Crystal & Space group & System & Method & Remark & Result \\
\hline
single vacancy at the (331) surface of face-centered cubic aluminum & - & bigger slab supercell, 135 atomic sites, without reconstruction & RPBE & the same calculation in r2SCAN missed its lab check on pure metals' adatoms & migration barrier along [-110] 0.48 eV; barrier height for migration crosswise to [-110] 0.98 eV \\
titanium adatom on the mixed silicon–titanium termination of FeB-type TiSi(010) & - & unreconstructed surface & RPBE & the same calculation in r2SCAN missed its lab check on pure metals' adatoms; its lowest form is Ti on Si's site plus Si adatom; may not be converged with the cell's size; uses lower magnetic states in which it wasn't relaxed; this ideal face wouldn't be stable in equilibrium & migration barrier along [001] 1.74 eV; diffusion activation energy Q = E_f + Em along [001], stoichiometric crystal at 300 °C 2.72 eV; E_saddle (along [001], relative to the unreconstructed defect) 1.14 eV \\
niobium nitride (Nb₄N₃) & #139 & Ru diffusing by the vacancy mechanism, on the Nb sublattice, in a pair with one Nb vacancy & optB86b-vdW on r2SCAN geometries & not checked against measurements; activation energies built on it missed their lab check & in-plane migration barrier, (001) plane 3.11 eV; upper limit on the migration energy for diffusion in all three dimensions 3.96 eV; E_saddle,max (solute hops) − E_min (solute–vacancy pair) 2.41 eV \\
Hf & #194 & Ru diffusing by the vacancy mechanism, on the Hf sublattice, in a pair with one Hf vacancy & RPBE on r2SCAN geometries & not checked against measurements & in-plane migration barrier, (001) plane 0.73 eV; upper limit on the migration energy for diffusion in all three dimensions 0.78 eV; E_saddle,max (solute hops) − E_min (solute–vacancy pair) 0.73 eV; impurity–vacancy binding energy (positive if attractive) 0.13 eV \\
ordered Hf₀.₅Zr₀.₅O₂ & #7 & Nᵢ diffusion, an ordered alloy, path: the lowest for long-range travel along one line, charge +3 & PBEsol & not checked against measurements & migration barrier 0.87 eV \\
Ge-I & - & Pᵢ diffusion, path: the lowest for long-range travel, charge +1 & PBEsol & - & migration barrier 0.24 eV \\
C₂SiTi₃ & #194 & Al diffusing by the vacancy mechanism, on the Si sublattice, in a pair with one Si vacancy & optB86b-vdW on r2SCAN geometries & not checked against measurements; activation energies built on it missed their lab check & in-plane migration barrier, (001) plane 0.99 eV; E_saddle,max (solute hops) − E_min (solute–vacancy pair) 0.99 eV \\
Al-Ti compound Al₃Ti & #139 & titanium-on-aluminum-site plus aluminum monovacancy pair, D0_22 structure & RPBE & the same calculation in r2SCAN missed its lab check on diffusion in compounds; its lowest form is Ti vacancy plus 2 × Ti on Al's site; uses lower magnetic states in which it wasn't relaxed & migration barrier perpendicular to the c axis 1.37 eV; Q⊥c (formation plus migration), stoichiometric crystal at 300 °C 4.33 eV; activated-state energy for defect transport parallel to the basal plane, measured from the unreconstructed structure 1.12 eV; Em along c 1.79 eV; Q∥c (formation plus migration), stoichiometric crystal at 300 °C 4.76 eV; migration energy along c, referenced to the lowest-energy metastable state on the migration path 1.55 eV \\
diamond (C) & - & Liᵢ diffusion, path: the lowest for long-range travel, charge +1 & r2SCAN & - & migration barrier 1.90 eV \\
tungsten carbide (WC) & #187 & Mg diffusing by the vacancy mechanism, on the W sublattice, in a pair with one W vacancy & r2SCAN & not checked against measurements; activation energies built on it missed their lab check & in-plane migration barrier, (001) plane 3.50 eV; upper limit on the migration energy for diffusion in all three dimensions 4.11 eV; E_saddle,max (solute hops) − E_min (solute–vacancy pair) 1.15 eV \\
palladium silicide (Pd₂Si) & #189 & Si vacancy defect (VSi) & RPBE & the same calculation in r2SCAN missed its lab check on diffusion in compounds; a lower path may exist; the crystal distorts easily, so it may depend on the cell & migration barrier perpendicular to the c axis 1.88 eV; Q⊥c (formation plus migration), stoichiometric crystal at 300 °C 3.19 eV \\
Ru-Al compound RuAl & #221 & Fe diffusing by the vacancy mechanism, on the Al sublattice, in a pair with one Al vacancy & r2SCAN & not checked against measurements; activation energies built on it missed their lab check & activation energy for migration in three dimensions 3.96 eV; E_saddle,max (solute hops) − E_min (solute–vacancy pair) 3.96 eV \\
Cu & Fm-3m & Ru migration by the vacancy mechanism, path: the lowest for long-range travel, on Cu's site, paired with a vacancy of Cu & r2SCAN & - & migration barrier 1.22 eV \\
Ni-Al compound NiAl & #221 & Rh diffusing by the vacancy mechanism, on the Al sublattice, in a pair with one Al vacancy & PBEsol on r2SCAN geometries & not checked against measurements; a lower, disordered structure isn't counted; an upper bound; activation energies built on it missed their lab check & activation energy for migration in three dimensions 2.26 eV; E_saddle,max (solute hops) − E_min (solute–vacancy pair) 1.15 eV \\
tantalum nitride (TaN) & #187 & Tiᵢ diffusion & r2SCAN & not checked against measurements; a lower path may be missing & in-plane migration barrier, (001) plane 2.32 eV; upper limit on the migration energy for diffusion in all three dimensions 2.63 eV; solution energy at the highest saddle point, relative to bulk Ti 13.37 eV \\
wurtzite OZn & #186 & Hfᵢ diffusion, path: the lowest for long-range travel within one plane, charge +4 & PBEsol & not checked against measurements & migration barrier 1.80 eV; ΔVm (> 0 if the migration barrier rises under compression) -0.3 Å^3; rate of change of the diffusion barrier with equibiaxial tensile strain in the (001) plane 91 meV/%; lowest (signed) strain coefficient of the migration energy among orientations, under uniaxial tension along [100] 4 meV/%; max. dE_m/dε over orientations (uniaxial stress ∥ [100], tensile ε > 0) 37 meV/% \\
alpha-quartz SiO2 & P3221 & Cr migration by the interstitial mechanism, path: the lowest for long-range travel along one line, charge 0 & r2SCAN & not checked against measurements & migration barrier 0.92 eV \\
Ti2AlN & P63/mmc & Ru migration by the interstitial mechanism & HSE06 on r2SCAN geometries & not checked against measurements; a hybrid on so coarse a k-mesh is unreliable in a metal & in-plane migration barrier, (001) plane 0.43 eV \\
MoP & P-6m2 & Ru migration by the vacancy mechanism, on P's site, paired with a vacancy of P & HSE06 on r2SCAN geometries & not checked against measurements; an upper bound; a lower path may be missing; a hybrid on so coarse a k-mesh is unreliable in a metal; activation energies built on it missed their lab check & in-plane migration barrier, (001) plane 1.94 eV \\
Au vacancy on Al-terminated fluorite AuAl2(111) & - & most stable bulk-truncated termination & RPBE & the same calculation in r2SCAN missed its lab check on pure metals' adatoms; its lowest form is Al vacancy plus Al on Au's site; a lower path may exist; this ideal face wouldn't be stable in equilibrium & migration barrier 1.12 eV; Arrhenius activation energy for diffusion (formation + migration), stoichiometric material at 300 °C 1.96 eV; saddle-point energy relative to the unreconstructed defect 0.42 eV \\
diffusion of the Al self-interstitial along the coincidence interface of Al3Sc(111) with O-terminated α-quartz SiO2(0001) & - & 3:4 coincidence cell, rotation angle 30°, SiO₂ strained by 1.7% and 1.7% & r2SCAN & this method missed its lab check; an idealized interface; a lower structure may exist & migration barrier along [10-1] 1.21 eV; migration barrier along [-12-1] 1.21 eV; lowest-direction migration energy relative to bulk 1.14 eV; migration barrier in the easiest direction minus the bulk's, plus the segregation energy -1.61 eV \\
nickel silicide (NiSi) & #62 & Agᵢ diffusion, c > a > b & r2SCAN & not checked against measurements & migration energy along [010] 2.24 eV; in-plane migration barrier, (100) plane 2.46 eV; activation energy for migration in three dimensions 2.52 eV; solution energy at the highest saddle point, relative to bulk Ag 5.07 eV \\
C54 Si₂Ti & #70 & Hᵢ diffusion, path: the lowest for long-range travel along one line & PBEsol & not checked against measurements & migration barrier 0.44 eV \\
Si vacancy on Rh-terminated Pnma Rh2Si(100) & - & most stable bulk-truncated termination & r2SCAN & this method missed its lab check on pure metals' adatoms & migration barrier along [010] 1.61 eV; diffusion activation energy Q = E_f + Em along [010], stoichiometric crystal at 300 °C 2.22 eV; barrier height for migration crosswise to [010] 2.22 eV; activation energy Q for diffusion transverse to [010], formation plus migration, at exact stoichiometry and 300 °C 2.84 eV \\
platinum silicide (Pt₂Si) & #139 & platinum–silicon divacancy & PBEsol & the same calculation in r2SCAN missed its lab check on diffusion in compounds; a lower path may exist & Em along c 1.24 eV; Q∥c (formation plus migration), stoichiometric crystal at 300 °C 3.84 eV; migration energy along c, referenced to the lowest-energy metastable state on the migration path 1.02 eV \\
Ti5Si3 & P63/mcm & W migration by the interstitial mechanism & RPBE on r2SCAN geometries & not checked against measurements & migration energy along [001] 0.99 eV; activation energy for migration in three dimensions 2.80 eV; solution energy at the highest saddle point, relative to bulk W 3.83 eV; E_int − E_min, with E_int for the true interstitial and E_min for the lowest-energy form, on a host site 0.42 eV; migration barrier for purely interstitial diffusion, without occupying a host lattice site 0.57 eV \\
diffusion of the Ni self-interstitial along the coincidence interface of NiAl(110) with bcc Ta(110) & - & 2:3 surface unit cells, twist angle 0°, in-plane strain in Ta of 0.1% and 0.1% & RPBE & the same calculation in r2SCAN missed its lab check; an idealized interface & migration barrier along [001] 0.42 eV \\
Ni adatom on Al-terminated D513 Ni2Al3(10-11) & - & most stable bulk-truncated termination & RPBE & the same calculation in r2SCAN missed its lab check on pure metals' adatoms; a lower path may exist & barrier height for migration crosswise to [010] 1.56 eV; activation energy Q for diffusion transverse to [010], formation plus migration, at exact stoichiometry and 300 °C 2.30 eV \\
tantalum carbide (TaC) & #225 & Mnᵢ diffusion & PBEsol on r2SCAN geometries & not checked against measurements & activation energy for migration in three dimensions 1.63 eV; solution energy at the highest saddle point, relative to bulk Mn 7.56 eV \\
zirconium nitride (ZrN) & #225 & Mo diffusing by the vacancy mechanism, on the Zr sublattice, in a pair with one Zr vacancy & PBEsol on r2SCAN geometries & not checked against measurements; activation energies built on it missed their lab check & activation energy for migration in three dimensions 4.12 eV; E_saddle,max (solute hops) − E_min (solute–vacancy pair) 4.12 eV \\
silicon adatom on the mixed ruthenium–silicon termination of CsCl-type RuSi(110) & - & unreconstructed surface & r2SCAN & this method missed its lab check on pure metals' adatoms & migration barrier along [001] 0.43 eV; diffusion activation energy Q = E_f + Em along [001], stoichiometric crystal at 300 °C 0.60 eV; barrier height for migration crosswise to [001] 0.32 eV; activation energy Q for diffusion transverse to [001], formation plus migration, at exact stoichiometry and 300 °C 0.48 eV \\
Al-Ca compound Al₄Ca & #139 & Al vacancy defect (VAl) & r2SCAN & this method missed its lab check on diffusion in compounds & migration barrier perpendicular to the c axis 0.14 eV; Q⊥c (formation plus migration), stoichiometric crystal at 300 °C 0.81 eV; Em along c 0.33 eV; Q∥c (formation plus migration), stoichiometric crystal at 300 °C 1.01 eV \\